compound & space group & case & theory & result \\
\hline
AlGaN$_2$ & No. 123 & - & r²SCAN & modulus of rigidity (Hill average) 193.3 GPa; E$_{Hill}$ 465.1 GPa; C$_{11}$ 580.4 GPa; C$_{12}$ 18.17 GPa; C$_{13}$ 186.2 GPa \\
BInPSb & No. 25 & - & PBE+D3(BJ) & average DOS within approximately ±0.2 eV of the Fermi level 0.472 states/eV per atom; average Fermi velocity 6.390 10⁵ m/s \\
Bi$_2$O$_6$Sr & No. 162 & +3% strain applied along the [0001] axis & GGA-PBEsol & average strain perpendicular to the loading direction -0.527 % \\
tungsten ditelluride & - & nanosheet & rSCAN & softest optical mode frequency at q = 0 (negative if unstable) 122.3 cm⁻¹ \\